{"compound": "Sc3AlCrN5", "space_group": "P2/c", "method": "r²SCAN", "volume [Å³/atom]": 10}